Al6Ga2Pt (space group Immm) by r2SCAN meta-GGA => single-crystal elastic constant C44 63.3 GPa, single-crystal elastic constant C55 29.5 GPa, single-crystal elastic constant C66 68.7 GPa